DFT results

[PBE+D3(BJ)] SnSTe in R3m: volumetric mass density = 6.112 g/cm3, avg. NN distance rNN = 2.839 Å, a = 3.898 Å, lattice constant c = 17.24 Å, average distance from the Sn site to its 6 nearest neighbors = 2.885 Å
[PBE+D3(BJ)] AlBP₂ in P3̄m1: volumetric mass density = 2.757 g/cm3, avg. NN distance rNN = 2.090 Å, a = 3.251 Å, average distance from the P site to its 3 nearest neighbors = 2.134 Å
[GGA-PBE] strontium aluminum lead oxide (SrAl₂PbO₆) in P4/mmm: volumetric mass density = 6.619 g/cm3, avg. NN distance rNN = 2.065 Å, a = 3.827 Å, lattice constant c = 7.620 Å, average distance from the Pb site to its 12 nearest neighbors = 2.682 Å
[r²SCAN] gallium tin telluride (GaSnTe₂) in P4/mmm: volumetric mass density = 6.359 g/cm3, avg. NN distance rNN = 3.069 Å, a = 4.344 Å, lattice constant c = 6.137 Å, average distance from the Ga site to its 6 nearest neighbors = 3.071 Å
[PBE+D3(BJ)] platinum sulfide (PtS₂) in P6₃mc: volumetric mass density = 7.748 g/cm3, avg. NN distance rNN = 2.388 Å, a = 3.553 Å, lattice constant c = 10.16 Å, average distance from the Pt site to its 6 nearest neighbors = 2.389 Å; vs experiment: PtS2 (P-3m1): density 7.66 g/cm³ (298 K)
[GGA-PBE] Y-Hf-Nb compound YHf₂Nb in Pmm2: volumetric mass density = 9.673 g/cm3, avg. NN distance rNN = 3.072 Å, a = 3.181 Å, b lattice parameter = 5.077 Å, lattice constant c = 5.727 Å, average distance from the Y site to its 12 nearest neighbors = 3.226 Å
[GGA-PBEsol] AgI in Fm-3m, +1.6% biaxial strain in the (001) plane: volumetric mass density = 7.147 g/cm3, avg. NN distance rNN = 2.951 Å, shortest bond length from I to its first coordination sphere = 2.951 Å, longest I–X distance (X = first-shell neighbor) = 3.040 Å, strain perpendicular to the (001) plane = -1.387 %; vs experiment: unstrained AgI (phase not stated): density 5.7 g/cm³ (298 K)
[GGA-PBEsol] Ta3GeO8 in I-42m: volumetric mass density = 9.380 g/cm3, avg. NN distance rNN = 1.970 Å, a = 5.002 Å, lattice constant c = 10.52 Å, mean radius of the first coordination shell around the tantalum site = 2.108 Å
[GGA-PBE] Pd4ZnPb in P-6m2: volumetric mass density = 11.52 g/cm3, avg. NN distance rNN = 2.659 Å, a = 4.544 Å, lattice constant c = 5.631 Å, mean radius of the first coordination shell around the palladium site = 2.909 Å
[GGA-PBE] PbSi₃C₂Ge₂ in P3m1: volumetric mass density = 5.693 g/cm3, avg. NN distance rNN = 2.170 Å, a = 3.198 Å, lattice constant c = 15.17 Å, mean radius of the first coordination shell around the lead site = 2.479 Å
[r2SCAN+D3(BJ)] CaHg2SnO5 in P3m1: volumetric mass density = 8.967 g/cm3, avg. NN distance rNN = 2.304 Å, a = 3.433 Å, lattice constant c = 11.61 Å, average distance from the Ca site to its 6 nearest neighbors = 2.394 Å
[GGA-PBEsol] Al₃SbAs₂ in P3m1: volumetric mass density = 3.906 g/cm3, avg. NN distance rNN = 2.493 Å, a = 4.131 Å, lattice constant c = 10.14 Å, average distance from the Sb site to its 4 nearest neighbors = 2.612 Å